amorphous Sb0.16Se0.176S0.664 by HSE06 hybrid DFT (remark: a learned potential made the glass; the network and its density may be an artifact of the potential) -> calculated band gap excluding tail states 2.534 eV
Ca5Ga2Sb6 (Pbam, orthorhombic), vacant Sb site (Va_Sb), Wyckoff site 4h, x = 0.02, y = 0.4, z = 0.5 by DD-RSH-CAM (remark: further charges may be stable) -> (+/-) defect level above the top of the valence band 0.13 eV, (+/-) defect level below the bottom of the conduction band 0.21 eV
IrSeCl (P3m1, trigonal), 193Ir Mössbauer parameters by r²SCAN+rVV10 -> quadrupole splitting ΔEQ of Ir -0.10 mm/s, EFG Vzz (Ir) -0.65 ×10²¹ V/m², electric field gradient asymmetry η at the iridium nucleus 0.00
ScTi2Al5 (I4/mmm, tetragonal), neutral vacant Ti site (Va_Ti), under titanium-rich conditions by r2SCAN meta-GGA (remark: ends as Al on Ti's site, 4.3 Å from a vacancy of Al) -> formation enthalpy 2.1 eV
Ti2NiPtCu2Al2 (P-4m2, tetragonal) by r2SCAN meta-GGA -> EFG Vzz (Pt) -2.15 ×10²¹ V/m², electric field gradient asymmetry η at the platinum nucleus 0.00, electric field gradient asymmetry η at the aluminum nucleus 0.13
CuAlTe2 (I-42d), on the r2SCAN+rVV10 structure by G0W0@r²SCAN, plus r²SCAN's shift by spin-orbit coupling -> calculated Eg 2.2 eV; vs lab value: band gap = 2.06 eV
carbon (C) (Fd-3m, cubic), pair made of a substitutional P atom and a substitutional P atom (P_C–P_C) by r2SCAN meta-GGA -> pairing energy for P_C^{0} + P_C^{+} -> (P_C–P_C)^{+} (isolated defects minus complex) -1.12 eV
BaIrAl9 (P63/mmc, hexagonal) by r2SCAN meta-GGA -> absolute value of the nuclear quadrupole coupling constant of iridium 91.0 MHz, highest ν_NQR(Ir) 45.5 MHz
NbI3 (C2/c) by r²SCAN+rVV10 -> net spin moment 0.0 μB per atom
germanium difluoride (GeF2) (P212121, orthorhombic) by r²SCAN+rVV10 -> u_rms(Ge) along a at 298 K 0.136 Å, root-mean-square displacement of germanium atoms along b at 298 K 0.139 Å, rms displacement of Ge along c at 298 K 0.132 Å, u_rms(F) along a at 298 K 0.179 Å, root-mean-square displacement of fluorine atoms along b at 298 K 0.161 Å, rms displacement of F along c at 298 K 0.164 Å
ilmenite-type lithium niobate, vacant Nb site (Va_Nb) by r²SCAN with HSE06 band edges -> (0/2-) defect level above the top of the valence band 2.75 eV, (0/2-) defect level below the bottom of the conduction band 2.75 eV
Ba3V2Se8 (R-3m, rhombohedral) by r²SCAN+SOC (remark: The undoped crystal's own electrons and holes change the coefficient by 10 μV/K or more up to 10¹⁸ per cm³ at 900 K, and the second set's often at heavier doping and lower temperature too. Those values hang on the gap, and on giving electrons and holes the same relaxation time. r2SCAN usually makes a gap too narrow. HSE06 gives these bands a gap of 1.50 eV) -> Seebeck tensor component Scc at 600 K without doping -366 μV K⁻¹, Seebeck tensor component Scc at 900 K without doping 133 μV K⁻¹